Simulation summary

formula; symmetry; theory; remark; result
Mg2Cd2HgTe5; C2, No. 5; PET-OMat-S+D3(BJ) (machine-learned potential); -; "isotropic shear modulus μ (Hill approximation) 10.65 GPa; modulus of elasticity (Hill average) 29.21 GPa; ν (Hill average) 0.371; longitudinal sound velocity vl (polycrystalline) 3.099 km/s; vt (polycrystal) 1.401 km/s; Debye temperature derived from elastic moduli 145.1 K"
TaNb2WO8; Cmm2, No. 35; MACE-MPA-0 (machine-learned potential); doubtful: it relaxed to a cell whose proportions differ from the given one's by over 8%; "isotropic shear modulus μ (Hill approximation) 52.72 GPa; modulus of elasticity (Hill average) 143.4 GPa"
In4AlP5; R3m, No. 160; GFN1-xTB (tight binding); -; "isotropic shear modulus μ (Hill approximation) 26.77 GPa; modulus of elasticity (Hill average) 70.94 GPa; single-crystal elastic constant C11 106.7 GPa; single-crystal elastic constant C12 49.95 GPa; single-crystal elastic constant C13 44.46 GPa; single-crystal elastic constant C33 117.1 GPa"
YGaO3; R3c, No. 161; MACE-MPA-0 (machine-learned potential); -; "isotropic shear modulus μ (Hill approximation) 61.36 GPa; modulus of elasticity (Hill average) 157.6 GPa; single-crystal elastic constant C11 278.4 GPa; single-crystal elastic constant C12 140.0 GPa; single-crystal elastic constant C13 67.79 GPa; single-crystal elastic constant C33 121.1 GPa"
Ti3MoN2; Imm2, No. 44; PET-OMat-S (machine-learned potential); -; "isotropic shear modulus μ (Hill approximation) 76.66 GPa; modulus of elasticity (Hill average) 201.2 GPa; ν (Hill average) 0.312; longitudinal sound velocity vl (polycrystalline) 6.889 km/s; vt (polycrystal) 3.598 km/s; Debye temperature derived from elastic moduli 516.3 K"
Ir4Pt2NiPdSi8; Cm, No. 8; PET-OMat-S (machine-learned potential); -; "isotropic shear modulus μ (Hill approximation) 81.66 GPa; modulus of elasticity (Hill average) 213.9 GPa; ω_max(Γ) of the simulation cell 434.2 1/cm; ΔE_mix vs. Pm Ir2PtPdSi4 and Pm Ir2PtNiSi4 -0.196 meV per atom; ν (Hill average) 0.310; longitudinal sound velocity vl (polycrystalline) 5.176 km/s"
Pt2GeSi; P21/m, No. 11; SevenNet-l3i5 (machine-learned potential); -; "isotropic shear modulus μ (Hill approximation) 28.46 GPa; modulus of elasticity (Hill average) 80.04 GPa"
HfTaSi; Fmmm; MACE-MPA-0 (machine-learned potential); -; "isotropic shear modulus μ (Hill approximation) 87.62 GPa; modulus of elasticity (Hill average) 226.1 GPa; ν (Hill average) 0.290; longitudinal sound velocity vl (polycrystalline) 4.893 km/s; vt (polycrystal) 2.661 km/s; Debye temperature derived from elastic moduli 341.5 K"
Ag3CrO4Br; P4/nmm, No. 129; PET-MAD-S 1.6 (machine-learned potential); -; "isotropic shear modulus μ (Hill approximation) 9.25 GPa; modulus of elasticity (Hill average) 26.35 GPa; single-crystal elastic constant C11 80.61 GPa; single-crystal elastic constant C12 48.99 GPa; single-crystal elastic constant C13 47.37 GPa; single-crystal elastic constant C33 77.08 GPa"
Si5C3SnGe; Cm, No. 8; PET-OMat-S (machine-learned potential); -; "isotropic shear modulus μ (Hill approximation) 62.46 GPa; modulus of elasticity (Hill average) 151.3 GPa; ω_max(Γ) of the simulation cell 921.8 1/cm; ν (Hill average) 0.211; longitudinal sound velocity vl (polycrystalline) 6.491 km/s; vt (polycrystal) 3.927 km/s"
InGaAlP3; P3m1, No. 156; PET-OMAD-S+D3(BJ) (machine-learned potential); -; "isotropic shear modulus μ (Hill approximation) 36.50 GPa; modulus of elasticity (Hill average) 94.86 GPa; single-crystal elastic constant C11 133.1 GPa; single-crystal elastic constant C12 53.26 GPa; single-crystal elastic constant C13 46.08 GPa; single-crystal elastic constant C33 153.3 GPa"
Mg2Sn2As3; R3m, No. 160; PET-OMAD-S (machine-learned potential); -; "isotropic shear modulus μ (Hill approximation) 18.03 GPa; modulus of elasticity (Hill average) 47.74 GPa; single-crystal elastic constant C11 74.73 GPa; single-crystal elastic constant C12 33.81 GPa; single-crystal elastic constant C13 30.79 GPa; single-crystal elastic constant C33 67.95 GPa"
Sn3Ge7; Cm, No. 8; GFN1-xTB (tight binding); -; "isotropic shear modulus μ (Hill approximation) 26.07 GPa; modulus of elasticity (Hill average) 69.07 GPa"
GaAl3B2As5P; Cm, No. 8; PET-OMat-S (machine-learned potential); -; "isotropic shear modulus μ (Hill approximation) 50.03 GPa; modulus of elasticity (Hill average) 124.7 GPa; ω_max(Γ) of the simulation cell 594.0 1/cm; ΔE_mix vs. Cm GaAl3B2P6 and Cm GaAl3B2As6 22.35 meV per atom; ν (Hill average) 0.246; empirical Vickers hardness estimate 7.555 GPa"
NiAuSn6Bi2; C2; PET-OMat-S (machine-learned potential); -; "isotropic shear modulus μ (Hill approximation) 13.72 GPa; modulus of elasticity (Hill average) 37.68 GPa; ν (Hill average) 0.374"
Ti12AlIn3N4; Im-3m, No. 229; MACE-MPA-0 (machine-learned potential); -; "isotropic shear modulus μ (Hill approximation) 77.74 GPa; modulus of elasticity (Hill average) 193.9 GPa; ω_max(Γ) of the simulation cell 448.8 1/cm; ΔE_mix vs. Pm-3m Ti3AlN and Pm-3m Ti3InN 1.171 meV per atom; ν (Hill average) 0.247; longitudinal sound velocity vl (polycrystalline) 6.393 km/s"